First-principles data

Task: estimate the WC result for BaSbAs (Cmmm) (at 4.5 GPa) (remark: doubtful).
Answer: mean density of states in a window of roughly ±0.2 eV centred on EF 0.306 states/eV per atom

Task: estimate the mBEEF result for hexagonal Ba₂Zn₂SiGe (#187).
Answer: mean density of states in a window of roughly ±0.2 eV centred on EF 0.195 states/eV per atom